Computed values

monoclinic In4Mg3Sn4 (C2/m, No. 12) | DFT (r2SCAN) | permittivity at 633 nm (ε1): -26 | permittivity at 633 nm (ε2): 17
orthorhombic LaPtSn2 (Immm, No. 71) | DFT (r2SCAN) | permittivity at 633 nm (ε1): 6.4 | permittivity at 633 nm (ε2): 19
ScNiZn (Pnma) | DFT (r2SCAN) | permittivity at 633 nm (ε1): -3.6 | permittivity at 633 nm (ε2): 21
tetragonal Ba3Ir4Si16 (I4/mmm, No. 139) | DFT (r2SCAN) | permittivity at 633 nm (ε1): -1.2 | permittivity at 633 nm (ε2): 14
orthorhombic La3P2S (Immm, No. 71) | r2SCAN+rVV10 | permittivity at 633 nm (ε1): 8.2 | permittivity at 633 nm (ε2): 3.3
Ti5Ir6Zn (Immm) | DFT (r2SCAN) | permittivity at 633 nm (ε1): 11 | permittivity at 633 nm (ε2): 31
tetragonal GeScSm (I4/mmm, No. 139) | DFT (r2SCAN) | permittivity at 633 nm (ε1): 5.1 | permittivity at 633 nm (ε2): 21
Zr5AlPb3 (P63/mcm) | DFT (r2SCAN) | permittivity at 633 nm (ε1): 5.5 | permittivity at 633 nm (ε2): 21
orthorhombic Ge4Rh4Y3 (Immm, No. 71) | DFT (r2SCAN) | permittivity at 633 nm (ε1): -4.4 | permittivity at 633 nm (ε2): 15
orthorhombic AgCu5S4 (Pmmn, No. 59) | DFT (r2SCAN) | permittivity at 633 nm (ε1): 2.7 | permittivity at 633 nm (ε2): 1.9
monoclinic Al6Hf2Si (C2/m, No. 12) | DFT (r2SCAN) | permittivity at 633 nm (ε1): -3.2 | permittivity at 633 nm (ε2): 30
monoclinic As2Se3SiY6 (C2/m, No. 12) | DFT (r2SCAN) | permittivity at 633 nm (ε1): 5.6 | permittivity at 633 nm (ε2): 6.1
orthorhombic BaGa (Pnma, No. 62) | DFT (r2SCAN) | permittivity at 633 nm (ε1): 4.0 | permittivity at 633 nm (ε2): 19
tetragonal CoPd3Ti4 (P4/mmm, No. 123) | DFT (r2SCAN) | permittivity at 633 nm (ε1): -3.0 | permittivity at 633 nm (ε2): 15
tetragonal AgAl2LaSi (I4mm, No. 107) | DFT (r2SCAN) | permittivity at 633 nm (ε1): 0.40 | permittivity at 633 nm (ε2): 22
tetragonal AuLa2Pd3Sn4 (P-4m2, No. 115) | DFT (r2SCAN) | permittivity at 633 nm (ε1): -5.0 | permittivity at 633 nm (ε2): 16
tetragonal CrGa3Ti4 (I4/mmm, No. 139) | DFT (r2SCAN) | permittivity at 633 nm (ε1): 5.3 | permittivity at 633 nm (ε2): 30
Pt5Zn (Cmmm) | DFT (r2SCAN) | permittivity at 633 nm (ε1): -18 | permittivity at 633 nm (ε2): 29
orthorhombic CuS3Y4 (Cmmm, No. 65) | DFT (r2SCAN) | permittivity at 633 nm (ε1): -2.2 | permittivity at 633 nm (ε2): 10
tetragonal Al2FeNi (P4/mmm, No. 123) | DFT (r2SCAN) | permittivity at 633 nm (ε1): -3.8 | permittivity at 633 nm (ε2): 17
rhombohedral La4Rh3 (R-3m, No. 166) | DFT (r2SCAN) | permittivity at 633 nm (ε1): 1.7 | permittivity at 633 nm (ε2): 18
ScNbNi6 (Pmm2) | DFT (r2SCAN) | permittivity at 633 nm (ε1): 0.80 | permittivity at 633 nm (ε2): 31
orthorhombic AlCa2Ga (Cmcm, No. 63) | DFT (r2SCAN) | permittivity at 633 nm (ε1): -6.7 | permittivity at 633 nm (ε2): 14
monoclinic HfRuZn11 (C2/m, No. 12) | DFT (r2SCAN) | permittivity at 633 nm (ε1): -1.9 | permittivity at 633 nm (ε2): 23
Ti3Rh2IrGa3 (P-62m) | DFT (r2SCAN) | permittivity at 633 nm (ε1): 15 | permittivity at 633 nm (ε2): 22
monoclinic BiTe5Y5 (C2/m, No. 12) | r2SCAN+rVV10 | permittivity at 633 nm (ε1): 7.5 | permittivity at 633 nm (ε2): 3.0
orthorhombic Al7Pd (Cmcm, No. 63) | DFT (r2SCAN) | permittivity at 633 nm (ε1): -44 | permittivity at 633 nm (ε2): 26
rhombohedral Cu5Pd12Sr2 (R-3m, No. 166) | DFT (r2SCAN) | permittivity at 633 nm (ε1): -3.7 | permittivity at 633 nm (ε2): 16
Y3Pd4Ga2 (C2/m) | DFT (r2SCAN) | permittivity at 633 nm (ε1): -7.9 | permittivity at 633 nm (ε2): 13
NbNi3Au2 (Cmmm) | DFT (r2SCAN) | permittivity at 633 nm (ε1): 4.7 | permittivity at 633 nm (ε2): 34
hexagonal GeNi7 (P-6m2, No. 187) | DFT (r2SCAN) | permittivity at 633 nm (ε1): -9.8 | permittivity at 633 nm (ε2): 23
orthorhombic GePPt6Sr2 (Pmmn, No. 59) | DFT (r2SCAN) | permittivity at 633 nm (ε1): 0.77 | permittivity at 633 nm (ε2): 15